Relaxed structures from a DFT study of these cases:
- a Ga dangling bond (backed by three N) with added O near the interface of Al2O3 on Al0.25Ga0.75N(0001)
- a Ga dangling bond (backed by three N) near the interface of Al2O3 on Al0.25Ga0.75N(0001)

They can include metastable forms and reference structures, such as a clean host or a free molecule. Learned potentials proposed many of the starting structures, and made any amorphous part.

A periodic cell (Al71Ga56H3N75O80, charge +1), relaxed in r2SCAN:
285
Lattice="11.4785 0 0 -0.4415 11.47 0 -0.3357 -0.4538 23.5157" pbc="T T T"
N 3.495 0.898 0.009
N 5.585 3.185 0.043
N 2.538 3.999 0.111
N 10.96 4.794 0.118
N 7.858 5.5 0.079
N 0.8 10.101 0.061
N 0.359 1.688 0.205
N 8.734 2.403 0.167
N 4.714 6.297 0.213
N 6.923 8.598 0.187
N 6.54 0.173 0.322
N 1.74 7.089 0.278
N 10.048 7.847 0.326
N 3.951 9.34 0.253
N 9.114 10.926 0.333
Al 5.178 1.463 0.73
Ga 2.182 2.184 0.727
Ga 7.362 3.727 0.7
Ga 10.483 3.011 0.763
Ga 4.325 4.473 0.771
Ga 1.23 5.26 0.801
Ga 9.584 6.005 0.816
Ga 6.548 6.769 0.785
Al 3.49 7.585 0.847
Ga 2.565 10.633 0.758
Ga 10.956 11.346 0.811
Al 8.288 0.725 0.891
Ga 0.359 8.363 0.852
Ga 8.671 9.095 0.901
Al 5.669 9.845 0.862
N 5.173 1.407 2.678
N 2.153 2.181 2.704
N 10.517 2.982 2.718
N 7.4 3.738 2.699
N 4.318 4.502 2.73
N 6.526 6.814 2.743
N 3.4 7.577 2.735
N 2.553 10.685 2.724
N 8.242 0.697 2.771
N 1.244 5.318 2.757
N 9.617 6.028 2.773
N 0.395 8.324 2.795
N 8.726 9.106 2.821
N 5.662 9.909 2.752
N 10.947 11.386 2.758
Al 6.505 0.199 3.348
Al 3.445 0.947 3.339
Ga 5.64 3.206 3.326
Ga 2.549 3.989 3.341
Ga 4.753 6.3 3.348
Ga 3.871 9.382 3.349
Ga 0.366 1.711 3.361
Ga 8.737 2.488 3.364
Ga 10.955 4.76 3.381
Ga 7.835 5.517 3.36
Al 1.684 7.062 3.372
Ga 10.071 7.825 3.383
Ga 6.954 8.597 3.409
Ga 0.809 10.132 3.399
Ga 9.164 10.906 3.401
N 6.527 0.202 5.257
N 3.41 0.917 5.261
N 0.312 1.741 5.327
N 8.785 2.495 5.332
N 5.648 3.232 5.29
N 2.545 3.995 5.296
N 10.931 4.724 5.346
N 7.813 5.566 5.319
N 4.796 6.337 5.308
N 1.668 7.061 5.273
N 10.036 7.868 5.338
N 3.844 9.412 5.307
N 6.992 8.589 5.367
N 0.826 10.152 5.351
N 9.17 10.864 5.363
Ga 8.288 0.704 5.944
Ga 5.178 1.448 5.91
Ga 2.101 2.212 5.942
Ga 7.418 3.755 5.921
Ga 4.32 4.53 5.881
Ga 1.228 5.28 5.939
Ga 9.612 6.053 5.907
Al 6.529 6.832 5.903
Ga 3.433 7.605 5.912
Ga 0.35 8.351 5.935
Al 8.737 9.113 5.941
Ga 5.636 9.893 5.923
Al 2.553 10.654 5.929
Ga 11.388 -0.062 5.972
Al 10.506 2.98 5.956
N 4.27 4.525 7.824
N 9.629 6.053 7.849
N 6.532 6.845 7.791
N 8.758 9.138 7.849
N 2.569 10.634 7.835
N -0.066 -0.027 7.946
N 8.29 0.741 7.931
N 5.168 1.465 7.874
N 2.06 2.251 7.925
N 10.496 2.933 7.882
N 7.442 3.731 7.888
N 1.261 5.26 7.914
N 3.441 7.656 7.869
N 0.353 8.348 7.889
N 5.592 9.913 7.886
Ga 5.619 3.268 8.429
Ga 7.851 5.572 8.435
Ga 4.76 6.325 8.408
Ga 6.966 8.646 8.444
Ga 6.506 0.221 8.525
Ga 3.395 0.948 8.515
Al 0.336 1.715 8.547
Al 8.749 2.492 8.483
Al 2.572 3.998 8.464
Ga 10.92 4.764 8.482
Ga 1.687 7.086 8.496
Ga 10.067 7.826 8.507
Al 3.859 9.408 8.476
Ga 0.812 10.123 8.541
Ga 9.194 10.914 8.532
N 4.772 6.304 10.332
N 8.762 2.525 10.42
N 5.58 3.306 10.366
N 2.642 4.01 10.369
N 10.892 4.751 10.445
N 7.835 5.604 10.373
N 6.946 8.729 10.382
N 3.865 9.451 10.379
N 3.371 0.918 10.491
N 0.304 1.709 10.501
N 1.703 7.073 10.472
N 10.07 7.803 10.459
N 0.85 10.083 10.513
N 9.192 10.934 10.539
N 6.487 0.244 10.55
Ga 7.354 3.824 10.869
Ga 1.246 5.247 10.874
Ga 6.509 6.891 10.941
Ga 8.287 0.746 11.027
Ga 5.113 1.558 11.046
Al 10.498 2.999 11.024
Al 4.351 4.594 10.984
Ga 3.503 7.626 10.974
Ga 8.745 9.117 11.033
Al 5.605 9.917 11.005
Ga 2.09 2.269 11.065
Ga 0.35 8.289 11.145
Al 2.556 10.629 11.115
Ga -0.045 -0.15 11.216
Ga 9.558 6.041 11.158
O 7.245 3.73 12.718
O 1.218 5.055 12.705
O 6.626 7.303 12.718
O 5.38 9.868 12.746
O 10.452 3.154 12.82
O 4.622 4.758 12.756
O 3.877 7.496 12.779
O 4.757 2.047 12.853
O 9.064 8.939 12.851
O 2.597 10.783 12.924
O 8.483 1.363 12.99
O 1.894 2.475 12.975
O 9.048 6.066 13.006
O -0.265 10.708 13.008
O 0.245 7.891 13.05
Al 8.722 3.117 13.511
Al 5.671 3.436 13.621
Al 8.179 7.593 13.564
Al 0.547 3.64 13.658
Al 5.361 8.238 13.702
Al 3.951 6.051 13.799
Al 0.851 6.4 13.791
Al 4.167 10.631 13.814
Al 3.326 2.166 13.988
Al 10.588 9.141 13.965
Al 1.148 11.152 14.201
O 8.499 0.684 14.301
O -0.324 5.337 14.595
O 2.399 6.186 14.686
O 5.411 0.357 14.807
Al 9.369 5.669 14.823
O 6.98 8.507 14.759
O 4.218 3.481 14.886
O 5.123 6.719 14.899
O 4.257 9.233 14.868
O 0.399 0.799 14.977
O 2.996 0.751 15.04
O 6.819 2.784 14.97
O 9.062 3.879 15.016
O 9.624 7.55 14.986
Al 10.19 0.338 15.147
O 0.771 9.651 15.139
O 9.517 10.094 15.187
Al 6.922 0.987 15.384
O 0.896 3.35 15.379
O 7.535 5.779 15.501
Al 7.998 9.496 15.861
Al 6.519 7.169 16.01
Al 7.519 4.059 16.151
Al -0.083 4.706 16.331
Al 4.394 0.744 16.374
O 7.243 10.995 16.362
O 10.123 1.39 16.52
Al 0.503 1.904 16.465
Al 2.346 6.343 16.456
Al 4.325 3.833 16.622
Al 4.029 8.993 16.564
O 9.759 5.647 16.785
O 2.505 8.088 16.751
Al 0.995 9.124 16.798
O 0.738 6.105 16.921
Al 9.67 7.436 16.916
O 6.093 1.306 16.992
O 7.992 8.108 16.975
O 3.78 2.261 17.223
O 5.942 4.357 17.196
O 5.314 7.904 17.215
O 3.269 5.105 17.307
O 10.817 8.752 17.311
O 3.912 10.63 17.284
O -0.213 3.356 17.517
O 8.482 3.68 17.652
O 1.35 1.169 17.839
Al 7.128 0.281 17.9
Al 9.597 2.348 17.895
O 1.568 9.787 18.393
Al 9.095 5.214 18.545
O 8.486 1.062 18.596
O 9.728 7.069 18.841
Al 5.069 7.559 18.946
Al 3.434 2.271 18.965
Al 5.937 4.542 19.024
Al 10.259 9.174 18.988
Al 1.482 -0.086 19.06
O 5.87 10.699 19.062
O 2.136 3.535 19.218
Al 2.927 5.207 19.25
O 8.652 9.987 19.183
Al 4.045 10.547 19.2
O -0.661 10.877 19.214
Al 0.284 3.313 19.306
O 4.672 5.885 19.291
O 3.738 8.702 19.257
O 3.365 0.525 19.436
O 10.545 2.018 19.425
O 1.696 6.539 19.371
O 10.668 4.806 19.462
Al 1.936 8.346 19.538
Al 9.822 0.36 19.559
O 4.897 3.18 19.565
O 7.551 5.112 19.57
Al -0.177 6.539 19.682
Al 7.079 9.609 19.725
O 6.49 8.006 19.808
O 0.106 8.389 19.956
O 1.567 -0.336 21.014
O 6.726 1.963 21.247
O 0.542 3.487 21.203
O 3.057 5.019 21.167
O 3.962 10.526 21.168
O 9.284 0.516 21.285
O 3.422 2.199 21.375
O 10.802 6.255 21.444
O 2.037 8.588 21.351
Al 3.165 0.368 21.546
Al 5.27 2.858 21.478
O 8.938 3.754 21.473
O 5.811 4.683 21.457
Al 7.602 5.048 21.523
O 7.215 9.682 21.495
O 8.017 6.843 21.604
O 4.813 7.552 21.596
O 10.008 9.188 21.613
Al 0.461 9.526 21.623
Al 2.236 3.541 21.742
Al 10.599 4.439 21.717
Al 8.344 2.028 21.788
Al 6.619 7.99 21.756
Al 4.472 5.806 21.863
Al 3.663 8.92 21.902
Al 9.633 7.446 22.012
Al 8.735 10.387 22.031
H 0.018 1.212 22.698
H 6.24 -0.294 22.811
H 1.37 6.662 22.772

A periodic cell (Al71Ga56H3N75O80, net moment 1 μB), relaxed in r2SCAN:
285
Lattice="11.4785 0 0 -0.4415 11.47 0 -0.3357 -0.4538 23.5157" pbc="T T T"
N 3.494 0.888 0.015
N 5.579 3.18 0.04
N 8.724 2.399 0.148
N 2.531 4.003 0.119
N 10.949 4.797 0.11
N 7.845 5.498 0.067
N 0.802 10.093 0.06
N 0.356 1.686 0.195
N 4.711 6.292 0.208
N 6.922 8.595 0.183
N 6.537 0.167 0.315
N 1.734 7.085 0.276
N 10.04 7.846 0.324
N 3.948 9.329 0.255
N 9.115 10.924 0.329
Al 5.176 1.462 0.726
Ga 2.182 2.182 0.719
Ga 10.475 3.01 0.746
Ga 7.35 3.722 0.683
Ga 4.323 4.466 0.766
Ga 1.22 5.257 0.799
Ga 9.571 6.003 0.807
Ga 6.541 6.766 0.779
Al 3.485 7.576 0.845
Ga 0.353 8.357 0.85
Ga 2.566 10.627 0.756
Ga 10.957 11.343 0.803
Al 8.284 0.723 0.878
Ga 8.667 9.095 0.897
Al 5.665 9.84 0.857
N 5.168 1.4 2.672
N 2.149 2.176 2.697
N 10.511 2.977 2.702
N 7.395 3.734 2.686
N 4.311 4.498 2.726
N 6.519 6.808 2.735
N 3.392 7.568 2.732
N 5.657 9.902 2.746
N 2.547 10.677 2.72
N 10.944 11.38 2.749
N 8.236 0.691 2.758
N 1.236 5.313 2.754
N 9.609 6.023 2.762
N 0.389 8.316 2.792
N 8.721 9.101 2.815
Al 6.499 0.193 3.339
Al 3.439 0.941 3.333
Ga 5.634 3.202 3.315
Ga 2.543 3.984 3.338
Ga 4.747 6.292 3.347
Ga 3.865 9.373 3.344
Ga 0.361 1.706 3.351
Ga 8.731 2.484 3.351
Ga 10.946 4.755 3.374
Ga 7.828 5.511 3.352
Al 1.677 7.054 3.371
Ga 10.065 7.817 3.38
Ga 6.949 8.59 3.402
Ga 0.804 10.125 3.395
Ga 9.159 10.902 3.391
N 6.518 0.194 5.243
N 3.401 0.909 5.252
N 0.307 1.734 5.313
N 8.779 2.49 5.313
N 5.639 3.227 5.274
N 2.538 3.989 5.292
N 10.924 4.719 5.335
N 7.807 5.561 5.307
N 4.79 6.329 5.305
N 1.659 7.05 5.27
N 10.03 7.857 5.333
N 3.834 9.402 5.298
N 0.82 10.143 5.344
N 9.167 10.855 5.348
N 6.987 8.579 5.355
Ga 8.281 0.696 5.928
Ga 5.17 1.445 5.898
Ga 2.093 2.204 5.941
Al 10.501 2.973 5.943
Ga 7.409 3.75 5.906
Ga 4.314 4.521 5.883
Ga 1.218 5.269 5.943
Ga 9.604 6.042 5.911
Al 6.525 6.823 5.9
Ga 3.424 7.595 5.911
Ga 0.344 8.342 5.935
Al 8.731 9.104 5.933
Ga 5.628 9.882 5.91
Al 2.546 10.647 5.924
Ga 11.383 -0.068 5.965
N 4.265 4.514 7.825
N 6.527 6.834 7.785
N 8.751 9.128 7.836
N 2.562 10.627 7.827
N -0.069 -0.033 7.932
N 8.281 0.731 7.899
N 5.155 1.465 7.852
N 2.052 2.243 7.92
N 10.495 2.925 7.856
N 7.431 3.727 7.858
N 1.249 5.245 7.918
N 9.62 6.037 7.852
N 3.428 7.642 7.864
N 0.346 8.337 7.886
N 5.58 9.894 7.86
Ga 5.624 3.258 8.436
Ga 7.839 5.554 8.446
Ga 4.755 6.318 8.407
Ga 6.958 8.638 8.438
Ga 6.489 0.209 8.492
Ga 3.39 0.942 8.514
Al 0.326 1.71 8.546
Al 8.742 2.489 8.45
Al 2.566 3.987 8.471
Ga 10.906 4.742 8.498
Ga 1.677 7.07 8.503
Ga 10.057 7.816 8.505
Al 3.85 9.395 8.468
Ga 0.804 10.115 8.541
Ga 9.188 10.909 8.517
N 8.764 2.529 10.34
N 4.766 6.299 10.326
N 5.597 3.296 10.37
N 2.642 3.997 10.377
N 7.817 5.587 10.38
N 6.937 8.723 10.372
N 3.853 9.435 10.365
N 6.456 0.22 10.466
N 3.368 0.91 10.485
N 0.297 1.704 10.495
N 10.874 4.722 10.466
N 1.691 7.05 10.478
N 10.06 7.795 10.451
N 0.842 10.072 10.509
N 9.192 10.93 10.507
Ga 7.386 3.792 10.923
Ga 1.231 5.219 10.888
Ga 6.503 6.886 10.949
Ga 8.26 0.743 10.97
Ga 5.124 1.542 11.039
Al 4.363 4.583 10.977
Ga 3.494 7.616 10.972
Ga 8.738 9.123 11.019
Al 5.592 9.919 10.991
Ga 2.081 2.252 11.073
Al 10.457 2.962 11.061
Ga 0.34 8.277 11.146
Al 2.553 10.618 11.111
Ga -0.052 -0.15 11.214
Ga 9.542 6.033 11.156
O 8.006 1.323 12.717
O 4.657 4.776 12.738
O 1.166 4.999 12.714
O 6.614 7.341 12.718
O 5.356 9.9 12.73
O 4.75 2.047 12.847
O 7.293 3.684 12.762
O 3.874 7.501 12.774
O 9.069 8.975 12.838
O 10.412 2.983 12.865
O 2.603 10.779 12.908
O 1.878 2.434 12.992
O 9.037 6.126 12.982
O 0.236 7.881 13.045
O -0.238 10.737 13.011
Al 5.688 3.438 13.612
Al 8.175 7.636 13.558
Al 8.66 2.765 13.694
Al 0.492 3.573 13.674
Al 5.34 8.281 13.695
Al 3.964 6.052 13.793
Al 0.828 6.373 13.781
Al 4.179 10.716 13.83
Al 3.333 2.177 13.982
Al 10.588 9.178 13.959
Al 1.171 11.15 14.197
O -0.356 5.323 14.588
O 2.394 6.184 14.657
O 5.551 0.367 14.82
O 8.777 1.235 14.772
O 4.178 3.537 14.848
Al 9.332 5.65 14.755
O 6.979 8.536 14.758
O 5.108 6.756 14.903
O 4.25 9.286 14.863
O 3.116 0.696 14.99
O 6.743 2.848 15.011
O 9.032 3.898 15.004
O 9.618 7.567 14.979
O 0.489 0.78 15.102
O 0.776 9.637 15.122
O 9.502 10.149 15.159
Al 10.242 0.389 15.331
Al 7.06 1.035 15.42
O 0.875 3.344 15.407
O 7.531 5.811 15.492
Al 8.011 9.507 15.864
Al 6.522 7.195 16
Al 7.529 4.088 16.141
Al 4.527 0.748 16.349
Al -0.112 4.724 16.329
Al 2.352 6.346 16.428
O 7.244 10.952 16.432
Al 0.592 1.926 16.575
Al 4.352 3.858 16.586
Al 4.046 9.019 16.556
O 2.528 8.092 16.746
O 9.749 5.653 16.807
Al 1.006 9.107 16.777
O 10.379 1.218 16.855
O 0.733 6.136 16.875
Al 9.673 7.438 16.892
O 6.168 1.337 17.021
O 8.002 8.116 16.977
O 3.822 2.259 17.129
O 5.948 4.392 17.198
O 5.324 7.927 17.213
O 3.27 5.108 17.287
O 10.823 8.759 17.294
O 3.962 10.653 17.297
O -0.195 3.396 17.555
O 8.499 3.671 17.65
Al 7.16 0.282 17.934
O 1.539 1.33 18.027
Al 9.624 2.362 17.956
O 1.579 9.803 18.368
Al 9.084 5.224 18.543
O 8.49 1.092 18.651
Al 3.262 2.221 18.808
O 9.739 7.096 18.85
Al 5.077 7.569 18.936
Al 5.901 4.527 19.021
Al 10.282 9.191 18.965
Al 1.529 -0.094 19.116
O 5.903 10.704 19.099
O 2.111 3.589 19.216
Al 2.936 5.213 19.243
O 8.687 10.003 19.197
Al 4.09 10.56 19.218
O -0.624 10.907 19.188
Al 0.283 3.352 19.343
O 4.663 5.903 19.289
O 3.752 8.718 19.263
O 1.693 6.552 19.355
O 3.414 0.517 19.482
O 10.559 2.053 19.496
O 4.795 3.184 19.519
O 10.645 4.827 19.5
Al 1.952 8.356 19.524
Al 9.852 0.377 19.56
O 7.532 5.105 19.56
Al -0.177 6.561 19.688
Al 7.112 9.596 19.72
O 6.499 8.003 19.804
O 0.123 8.418 19.95
O 1.588 -0.349 21.025
O 6.709 1.983 21.218
O 0.547 3.518 21.224
O 3.048 5.037 21.174
O 3.989 10.519 21.198
O 9.29 0.516 21.287
O 2.049 8.579 21.346
O 3.407 2.202 21.428
Al 5.225 2.849 21.407
O 5.793 4.671 21.427
Al 3.191 0.372 21.547
O 8.928 3.759 21.47
Al 7.587 5.039 21.504
O 10.818 6.282 21.455
O 7.236 9.668 21.492
O 8.018 6.834 21.598
O 4.823 7.549 21.597
O 10.021 9.19 21.619
Al 0.473 9.511 21.625
Al 10.589 4.458 21.705
Al 8.33 2.028 21.763
Al 2.24 3.553 21.751
Al 6.624 7.985 21.75
Al 4.47 5.805 21.857
Al 3.671 8.913 21.905
Al 9.628 7.452 22.011
Al 8.746 10.387 22.026
H 0.015 1.21 22.689
H 6.229 -0.302 22.804
H 1.364 6.654 22.771

A periodic cell (Al71Ga56H3N75O80, net moment 1 μB), relaxed in r2SCAN:
285
Lattice="11.4785 0 0 -0.4415 11.47 0 -0.3357 -0.4538 23.5157" pbc="T T T"
N 3.49 0.886 0.017
N 5.577 3.176 0.043
N 8.722 2.395 0.15
N 2.528 3.998 0.121
N 10.948 4.794 0.109
N 7.844 5.493 0.068
N 0.8 10.092 0.061
N 0.355 1.682 0.197
N 4.71 6.288 0.203
N 6.92 8.591 0.187
N 6.534 0.163 0.316
N 1.734 7.081 0.275
N 10.04 7.842 0.324
N 3.945 9.328 0.254
N 9.112 10.92 0.331
Al 5.173 1.458 0.726
Ga 2.181 2.178 0.722
Ga 10.473 3.006 0.745
Ga 7.348 3.718 0.685
Ga 4.321 4.463 0.764
Ga 1.218 5.253 0.799
Ga 9.57 5.998 0.805
Ga 6.538 6.76 0.778
Al 3.486 7.572 0.843
Ga 0.354 8.353 0.847
Ga 2.564 10.624 0.757
Ga 10.955 11.339 0.804
Al 8.281 0.718 0.88
Ga 8.666 9.089 0.898
Al 5.663 9.835 0.858
N 5.169 1.393 2.674
N 2.151 2.17 2.699
N 10.513 2.971 2.702
N 7.396 3.726 2.688
N 4.313 4.491 2.726
N 6.52 6.8 2.735
N 3.395 7.561 2.731
N 5.658 9.895 2.746
N 2.55 10.671 2.721
N 10.946 11.373 2.749
N 8.237 0.684 2.76
N 1.237 5.306 2.754
N 9.61 6.015 2.761
N 0.392 8.309 2.79
N 8.722 9.092 2.816
Al 6.5 0.186 3.34
Al 3.441 0.934 3.335
Ga 0.364 1.7 3.349
Ga 5.635 3.194 3.317
Ga 2.545 3.977 3.339
Ga 4.749 6.285 3.348
Ga 3.866 9.366 3.345
Ga 8.733 2.477 3.351
Ga 10.949 4.748 3.374
Ga 7.83 5.504 3.352
Al 1.68 7.047 3.37
Ga 10.068 7.808 3.377
Ga 6.948 8.581 3.401
Ga 0.807 10.117 3.393
Ga 9.161 10.893 3.39
N 6.521 0.183 5.245
N 3.406 0.9 5.255
N 0.314 1.726 5.309
N 8.785 2.479 5.316
N 5.644 3.216 5.278
N 2.544 3.979 5.293
N 10.929 4.71 5.335
N 7.811 5.549 5.308
N 4.794 6.318 5.307
N 1.665 7.042 5.269
N 10.036 7.842 5.328
N 3.839 9.393 5.299
N 0.827 10.132 5.341
N 9.171 10.843 5.347
N 6.987 8.566 5.354
Ga 8.285 0.684 5.925
Ga 5.174 1.434 5.903
Ga 2.099 2.196 5.943
Al 10.509 2.963 5.94
Ga 7.413 3.739 5.908
Ga 4.319 4.511 5.886
Ga 1.225 5.261 5.943
Ga 9.608 6.029 5.913
Al 6.529 6.81 5.904
Ga 3.429 7.586 5.912
Ga 0.348 8.332 5.933
Al 8.734 9.086 5.922
Ga 5.632 9.871 5.913
Al 2.551 10.637 5.926
Ga -0.086 -0.077 5.955
N 4.274 4.501 7.828
N 6.535 6.814 7.791
N 8.754 9.096 7.818
N 2.57 10.616 7.829
N -0.054 -0.043 7.916
N 8.289 0.713 7.9
N 5.163 1.451 7.86
N 2.06 2.234 7.923
N 10.507 2.913 7.852
N 7.44 3.709 7.864
N 1.259 5.237 7.916
N 9.623 6.018 7.855
N 3.437 7.633 7.865
N 0.351 8.327 7.882
N 5.587 9.883 7.868
Al 8.758 2.472 8.435
Ga 5.631 3.245 8.442
Ga 4.76 6.307 8.41
Ga 6.965 8.62 8.438
Ga 6.495 0.196 8.497
Ga 3.396 0.931 8.518
Al 0.334 1.696 8.546
Al 2.575 3.978 8.475
Ga 10.919 4.732 8.5
Ga 7.845 5.533 8.461
Ga 1.684 7.064 8.502
Ga 10.064 7.796 8.502
Al 3.856 9.385 8.476
Ga 0.811 10.104 8.542
Ga 9.208 10.873 8.48
N 8.789 2.525 10.334
N 4.771 6.29 10.328
N 5.604 3.283 10.376
N 2.653 3.991 10.38
N 7.821 5.553 10.404
N 10.07 7.768 10.448
N 6.94 8.703 10.372
N 3.859 9.429 10.375
N 9.214 10.871 10.434
N 6.47 0.216 10.499
N 3.374 0.903 10.491
N 0.304 1.689 10.495
N 10.897 4.716 10.462
N 1.7 7.052 10.472
N 0.847 10.067 10.508
Ga 8.292 0.687 10.895
Ga 7.392 3.753 10.947
Ga 1.248 5.224 10.891
Al 4.377 4.576 10.982
Ga 6.508 6.867 10.958
Ga 3.499 7.605 10.981
Ga 8.748 9.095 11.003
Al 5.599 9.9 11
Ga 5.118 1.541 11.056
Ga 2.085 2.247 11.075
Al 10.489 2.957 11.074
Ga 0.345 8.275 11.144
Al 2.552 10.613 11.123
Ga -0.072 -0.163 11.208
Ga 9.555 6.012 11.163
O 8.855 1.259 12.534
O 4.72 4.776 12.735
O 1.245 5.059 12.724
O 6.614 7.332 12.723
O 5.358 9.89 12.74
O 7.314 3.47 12.776
O 3.873 7.471 12.784
O 9.063 8.966 12.825
O 4.743 2.042 12.87
O 10.506 3.142 12.863
O 2.604 10.791 12.921
O 1.89 2.465 12.986
O 9.032 6.112 12.985
O 0.239 7.901 13.047
O -0.236 10.723 12.996
Al 8.807 2.753 13.636
Al 5.693 3.426 13.632
Al 8.174 7.631 13.565
Al 0.56 3.643 13.683
Al 5.334 8.26 13.705
Al 3.967 6.016 13.814
Al 0.851 6.414 13.795
Al 4.18 10.702 13.835
Al 3.319 2.197 14.002
Al 10.572 9.194 13.951
Al 1.142 11.173 14.199
O -0.331 5.348 14.593
O 8.661 1.261 14.745
O 2.401 6.206 14.689
O 5.516 0.38 14.833
O 4.116 3.603 14.835
Al 9.344 5.645 14.755
O 6.97 8.537 14.76
O 5.111 6.745 14.913
O 4.246 9.277 14.869
O 3.066 0.729 15.017
O 9.011 3.891 14.981
O 9.618 7.577 14.972
O 0.422 0.813 15.052
O 6.619 2.892 15.11
O 0.761 9.667 15.135
O 9.468 10.173 15.135
Al 10.167 0.423 15.291
O 0.901 3.366 15.416
Al 6.999 1.083 15.47
O 7.538 5.824 15.486
Al 7.99 9.523 15.863
Al 6.519 7.196 16.009
Al 7.515 4.107 16.138
Al -0.1 4.734 16.337
Al 4.481 0.751 16.366
O 7.225 10.967 16.441
Al 2.346 6.358 16.455
Al 0.566 1.928 16.55
Al 4.357 3.884 16.58
Al 4.035 9.019 16.562
O 10.334 1.242 16.818
O 9.749 5.655 16.79
O 2.512 8.105 16.758
Al 0.995 9.127 16.784
O 0.729 6.142 16.911
Al 9.665 7.444 16.884
O 7.996 8.127 16.975
O 6.122 1.32 17.069
O 3.813 2.288 17.124
O 5.939 4.442 17.219
O 5.314 7.929 17.22
O 3.27 5.123 17.308
O 10.811 8.769 17.291
O 3.936 10.651 17.301
O -0.208 3.396 17.547
O 8.487 3.682 17.644
Al 7.147 0.275 17.953
O 1.52 1.321 17.994
Al 9.608 2.369 17.951
O 1.568 9.81 18.378
Al 9.079 5.229 18.539
O 8.477 1.098 18.657
Al 3.269 2.236 18.805
O 9.73 7.09 18.84
Al 5.067 7.573 18.944
Al 5.895 4.542 19.037
Al 10.274 9.198 18.962
Al 1.516 -0.082 19.108
O 5.889 10.692 19.109
O 2.103 3.587 19.215
O 8.676 10.005 19.2
Al 4.073 10.562 19.22
O -0.636 10.913 19.184
Al 0.276 3.35 19.334
Al 2.928 5.215 19.25
O 4.653 5.912 19.318
O 3.741 8.721 19.27
O 1.69 6.555 19.368
O 3.4 0.529 19.474
O 10.551 2.053 19.486
O 4.79 3.19 19.525
O 10.64 4.825 19.494
Al 1.941 8.359 19.527
Al 9.841 0.381 19.561
O 7.533 5.107 19.568
Al -0.183 6.56 19.68
Al 7.104 9.591 19.725
O 6.495 7.997 19.808
O 0.11 8.417 19.946
O 1.576 -0.341 21.024
O 6.705 1.979 21.221
O 0.541 3.512 21.22
O 3.039 5.032 21.179
O 3.973 10.525 21.195
O 9.286 0.516 21.29
O 2.038 8.585 21.347
O 3.404 2.202 21.432
Al 5.222 2.848 21.41
O 5.792 4.669 21.428
Al 3.179 0.376 21.55
O 8.926 3.755 21.472
Al 7.587 5.038 21.505
O 10.812 6.279 21.45
O 7.231 9.665 21.497
O 8.015 6.834 21.603
O 4.817 7.553 21.602
O 10.017 9.19 21.622
Al 0.464 9.516 21.625
Al 10.586 4.455 21.703
Al 8.326 2.027 21.766
Al 2.233 3.549 21.753
Al 4.466 5.806 21.848
Al 6.619 7.983 21.755
Al 3.662 8.916 21.903
Al 9.627 7.45 22.011
Al 8.741 10.386 22.028
H 0.015 1.205 22.69
H 6.227 -0.307 22.806
H 1.364 6.649 22.769
